{"formula": "a-In-Ga-O (cation ratio In:Ga = 3:1)", "case": "O atom (bonded to 3 In and 1 Ga at 1.86 to 2.38 Å), quenched structure 3, no defects", "xc": "r2SCAN with semicore states", "remark": "such values missed their lab check; a learned potential made the glass", "nuclear quadrupole coupling constant C_Q of ¹⁷O [MHz]": 2.03}
{"formula": "a-InGaZnO4 obtained at a quenching rate of 3 K ps⁻¹", "case": "O atom (bonded to 1 In, 1 Ga and 1 Zn; 2.46 Å from the defect) at an O vacancy holding two H (charge +2; as one H on metal and a hydroxyl; the missing O was bonded to 1 In, 1 Ga and 1 Zn; nearest metals In at 2.0 Å, Ga at 2.0 Å, Zn at 2.5 Å, Zn at 2.9 Å and Ga at 2.9 Å)", "xc": "LAK on r2SCAN geometries", "remark": "such values missed their lab check; a learned potential made the glass", "nuclear quadrupole coupling constant C_Q of ¹⁷O [MHz]": 3.71}
{"formula": "a-In–Ga–Zn–O with cation ratio In:Ga:Zn = 4:1:1", "case": "O atom (bonded to 2 In and 1 Ga; 2.85 Å from the defect) at an O vacancy holding one H (charge +1; as H on metal; the missing O was bonded to 1 In and 2 Ga; nearest metals Ga at 1.8 Å, In at 2.3 Å, Ga at 2.7 Å, In at 3.6 Å and In at 3.6 Å)", "xc": "LAK on r2SCAN geometries", "remark": "such values missed their lab check; a learned potential made the glass", "nuclear quadrupole coupling constant C_Q of ¹⁷O [MHz]": 3.23}
{"formula": "a-In–Ga–Zn–O with cation ratio In:Ga:Zn = 5:1:6", "case": "O atom (bonded to 2 In and 2 Zn at 1.92 to 2.25 Å), quenched structure 1, no defects", "xc": "HSE06 on r2SCAN geometries", "remark": "such values missed their lab check; a learned potential made the glass; the sign means little, as η is near 1", "nuclear quadrupole coupling constant C_Q of ¹⁷O [MHz]": 1.96}
{"formula": "a-In–Ga–Zn–O with cation ratio In:Ga:Zn = 4:2:3", "case": "O atom (bonded to 2 In and 2 Ga at 1.92 to 2.33 Å), quenched structure 4, no defects", "xc": "DFT (r2SCAN)", "remark": "such values missed their lab check; a learned potential made the glass", "nuclear quadrupole coupling constant C_Q of ¹⁷O [MHz]": 1.95, "asymmetry parameter η of the electric field gradient tensor": 0.15}
{"formula": "a-In–Ga–Zn–O with cation ratio In:Ga:Zn = 2:1:1", "case": "O atom (bonded to 3 Ga; 3.30 Å from the defect) at an O vacancy holding one H (charge -1; as H on metal; the missing O was bonded to 1 Ga and 2 Zn; nearest metals Zn at 1.6 Å, Ga at 1.6 Å, Zn at 2.2 Å, Zn at 2.6 Å and In at 3.3 Å)", "xc": "HSE06 on r2SCAN geometries", "remark": "such values missed their lab check; a learned potential made the glass; the structure isn't a minimum in HSE06; it may ionize in a larger cell; metals trap two of the electrons, and in HSE06 such forms are almost never as stable as charge +1", "nuclear quadrupole coupling constant C_Q of ¹⁷O [MHz]": 4.52}
{"formula": "a-In-Ga-O (cation ratio In:Ga = 1:1)", "case": "O atom (bonded to 2 In and 1 Ga at 1.82 to 2.11 Å), quenched structure 3, no defects", "xc": "r2SCAN with semicore states", "remark": "such values missed their lab check; a learned potential made the glass", "nuclear quadrupole coupling constant C_Q of ¹⁷O [MHz]": 5.76}
{"formula": "a-In–Ga–Zn–O with cation ratio In:Ga:Zn = 10:1:1", "case": "O atom (bonded to 3 In; 3.51 Å from the defect) at interstitial H (charge -1; as a hydroxyl; nearest metals In at 2.6 Å, Ga at 2.7 Å, In at 2.7 Å, In at 2.7 Å and In at 2.8 Å)", "xc": "LAK on r2SCAN geometries", "remark": "such values missed their lab check; a learned potential made the glass; it may ionize in a larger cell; metals trap two of the electrons, and in HSE06 such forms are almost never as stable as charge +1", "nuclear quadrupole coupling constant C_Q of ¹⁷O [MHz]": 4.52}
{"formula": "a-In-Ga-O (cation ratio In:Ga = 1:2)", "case": "O atom (of a hydroxyl; neighbours In at 2.10 Å (which has 5 O), In at 2.15 Å (6 O); H at 0.979 Å; 0.98 Å from the defect) at interstitial H (charge -1; as a hydroxyl; nearest metals Ga at 2.5 Å, In at 2.6 Å, Ga at 2.7 Å, In at 2.7 Å and In at 3.5 Å)", "xc": "HSE06 on r2SCAN geometries", "remark": "such values missed their lab check; a learned potential made the glass; metals trap two of the electrons, and in HSE06 such forms are almost never as stable as charge +1; includes a lasting rearrangement of the glass", "nuclear quadrupole coupling constant C_Q of ¹⁷O [MHz]": 6.79, "asymmetry parameter η of the electric field gradient tensor": 0.55}
{"formula": "a-In–Ga–Zn–O with cation ratio In:Ga:Zn = 2:1:2", "case": "O atom (of a hydroxyl; neighbours Ga at 2.04 Å (which has 5 O), Ga at 2.07 Å (5 O), Zn at 2.13 Å (5 O); H at 0.974 Å; 0.97 Å from the defect) at interstitial H (charge +1; as a hydroxyl; nearest metals Ga at 2.3 Å, Zn at 2.4 Å, Ga at 2.5 Å, Ga at 2.9 Å and In at 3.3 Å)", "xc": "DFT (r2SCAN)", "remark": "such values missed their lab check; a learned potential made the glass; includes a lasting rearrangement of the glass", "nuclear quadrupole coupling constant C_Q of ¹⁷O [MHz]": -4.94, "asymmetry parameter η of the electric field gradient tensor": 0.60}
{"formula": "a-In-Zn-O (cation ratio In:Zn = 1:3)", "case": "O atom (bonded to 2 In and 3 Zn; 2.58 Å from the defect) at an O vacancy (charge 0; the missing O was bonded to 2 In and 2 Zn; nearest metals Zn at 1.5 Å, In at 1.9 Å, In at 2.4 Å, Zn at 2.6 Å and Zn at 3.0 Å)", "xc": "DFT (r2SCAN)", "remark": "such values missed their lab check; a learned potential made the glass; it may ionize in a larger cell; includes a lasting rearrangement of the glass", "nuclear quadrupole coupling constant C_Q of ¹⁷O [MHz]": 1.63, "asymmetry parameter η of the electric field gradient tensor": 0.14}
{"formula": "a-In–Ga–Zn–O with cation ratio In:Ga:Zn = 3:1:2", "case": "O atom (bonded to 1 In, 1 Ga and 1 Zn; 2.87 Å from the defect) at interstitial H (charge +1; as a hydroxyl; nearest metals Zn at 2.3 Å, Zn at 2.5 Å, Zn at 2.5 Å, In at 2.6 Å and In at 2.7 Å)", "xc": "LAK on r2SCAN geometries", "remark": "such values missed their lab check; a learned potential made the glass; the sign means little, as η is near 1", "nuclear quadrupole coupling constant C_Q of ¹⁷O [MHz]": -4.91}
{"formula": "a-In–Ga–Zn–O with cation ratio In:Ga:Zn = 2:2:1", "case": "O atom (bonded to 2 In and 2 Ga at 1.99 to 2.31 Å), quenched structure 5, no defects", "xc": "HSE06 on r2SCAN geometries", "remark": "such values missed their lab check; a learned potential made the glass", "nuclear quadrupole coupling constant C_Q of ¹⁷O [MHz]": 2.06}
{"formula": "a-In-Ga-O (cation ratio In:Ga = 1:5)", "case": "O atom (bonded to 1 In and 2 Ga; 3.71 Å from the defect) at an O vacancy (charge +2; the missing O was bonded to 1 In and 3 Ga; nearest metals In at 2.0 Å, Ga at 2.2 Å, Ga at 2.4 Å, Ga at 2.8 Å and Ga at 3.3 Å)", "xc": "LAK on r2SCAN geometries", "remark": "such values missed their lab check; a learned potential made the glass; includes a lasting rearrangement of the glass", "nuclear quadrupole coupling constant C_Q of ¹⁷O [MHz]": 4.84}
{"formula": "a-In–Ga–Zn–O with cation ratio In:Ga:Zn = 1:1:2", "case": "O atom (bonded to 2 In and 1 Ga; 3.79 Å from the defect) at interstitial H (charge -1; as a hydroxyl; nearest metals Zn at 2.4 Å, Zn at 2.4 Å, Zn at 2.5 Å, Ga at 2.8 Å and In at 3.0 Å)", "xc": "LAK on r2SCAN geometries", "remark": "such values missed their lab check; a learned potential made the glass; it may ionize in a larger cell; metals trap two of the electrons, and in HSE06 such forms are almost never as stable as charge +1", "nuclear quadrupole coupling constant C_Q of ¹⁷O [MHz]": 3.36}
{"formula": "amorphous In-Zn oxide (In:Zn = 1:1)", "case": "O atom (bonded to 3 In and 1 Zn; 3.02 Å from the defect) at interstitial H (charge -1; as a hydroxyl; nearest metals In at 2.6 Å, In at 2.7 Å, In at 2.7 Å, Zn at 2.9 Å and Zn at 3.1 Å)", "xc": "DFT (r2SCAN)", "remark": "such values missed their lab check; a learned potential made the glass; metals trap two of the electrons, and in HSE06 such forms are almost never as stable as charge +1; includes a lasting rearrangement of the glass", "nuclear quadrupole coupling constant C_Q of ¹⁷O [MHz]": -1.92, "asymmetry parameter η of the electric field gradient tensor": 0.55}
{"formula": "a-In–Ga–Zn–O with cation ratio In:Ga:Zn = 1:1:4", "case": "O atom (bonded to 1 Ga and 2 Zn; 1.73 Å from the defect) at interstitial H (charge -1; as a hydroxyl; nearest metals Zn at 2.5 Å, Zn at 2.5 Å, Zn at 2.5 Å, Zn at 2.6 Å and Zn at 3.1 Å)", "xc": "HSE06 on r2SCAN geometries", "remark": "such values missed their lab check; a learned potential made the glass; metals trap two of the electrons, and in HSE06 such forms are almost never as stable as charge +1", "nuclear quadrupole coupling constant C_Q of ¹⁷O [MHz]": 2.43}
{"formula": "amorphous In-Ga-Zn oxide (In:Ga:Zn = 2:1:3)", "case": "O atom (bonded to 2 In and 2 Zn; 3.97 Å from the defect) at an O vacancy (charge 0; the missing O was bonded to 2 In, 1 Ga and 1 Zn; nearest metals In at 1.9 Å, In at 2.2 Å, Ga at 2.4 Å, Zn at 3.0 Å and Zn at 3.4 Å)", "xc": "LAK on r2SCAN geometries", "remark": "such values missed their lab check; a learned potential made the glass; includes a lasting rearrangement of the glass", "nuclear quadrupole coupling constant C_Q of ¹⁷O [MHz]": 3.40}